Calculated properties

When single Al atom on free-standing graphene with a six-atom vacancy (one ring removed) whose 6 edge atoms are substituted by N is calculated with RPBE on r2SCAN+rVV10 geometries (remark: the same calculation in r2SCAN+rVV10 missed its lab check), the depth of the deepest binding site below the free-atom energy (positive if bound) is 3.58 eV and the energy relative to an adatom on the pristine sheet at its deepest site is -2.93 eV.

When one Br atom on free-standing pristine monolayer h-BN is calculated with RPBE-D3(0) on r2SCAN+rVV10 geometries (remark: barely checked against measurements), the E(host) + E(free atom) − E(host + atom) at the lowest-energy site is 0.48 eV and the energy relative to ½ Br2 (at its deepest site) is 0.64 eV.

We ran HSE06+rVV10 on r2SCAN+rVV10 geometries on Au/1T-SnS2 monolayer with one upper-face S monovacancy (one Au atom, no substrate) (remark: the same calculation in r2SCAN+rVV10 missed its lab check) and found that its depth of the deepest binding site below the free-atom energy (positive if bound) is 2.86 eV, its ETS − E_free atom for penetration through the sheet is -1.45 eV, its energy relative to an adatom on the pristine sheet at its deepest site is -1.19 eV and its energy of the penetration transition state referenced to the adatom on the pristine sheet is 0.22 eV.

We ran DFT (r2SCAN) on the interstitial O-O pair in Co (No. 225) (108 atoms in the defect-free supercell) (remark: not checked against measurements; r2SCAN overstates cobalt's moment) and found that its maximum binding energy among the configurations examined (attraction positive) is 0.449 eV.

When one Pt atom on free-standing pristine monolayer 1H-MoTe2 is calculated with RPBE on r2SCAN+rVV10 geometries (remark: the same calculation in r2SCAN+rVV10 missed its lab check), the depth of the deepest binding site below the free-atom energy (positive if bound) is 2.61 eV and the ETS − E_free atom for penetration through the sheet is -1.73 eV.

When Zr single atom + V_S(top) in free-standing 1H-NbS2 monolayer is calculated with RPBE on rev-vdW-DF2 geometries (remark: the same calculation in r2SCAN+rVV10 missed its lab check), the depth of the deepest binding site below the free-atom energy (positive if bound) is 6.59 eV, the ETS − E_free atom for penetration through the sheet is -4.71 eV, the energy relative to an adatom on the pristine sheet at its deepest site is 0.52 eV and the energy of the penetration transition state referenced to the adatom on the pristine sheet is 2.40 eV.

When one Pd atom on free-standing graphene with a Stone-Wales defect is calculated with HSE06+rVV10 on r2SCAN+rVV10 geometries (remark: the same calculation in r2SCAN+rVV10 missed its lab check), the depth of the deepest binding site below the free-atom energy (positive if bound) is 1.63 eV and the energy relative to an adatom on the pristine sheet at its deepest site is -0.44 eV.

We ran RPBE on r2SCAN+rVV10 geometries on one Hf atom on a free-standing h-BN sheet, one layer thick, with a 21.8° grain boundary built from 5-7 dislocation cores with B-B bonds (remark: the same calculation in r2SCAN+rVV10 missed its lab check) and found that its depth of the deepest binding site below the free-atom energy (positive if bound) is 0.97 eV and its energy relative to an adatom on the pristine sheet at its deepest site is -0.85 eV.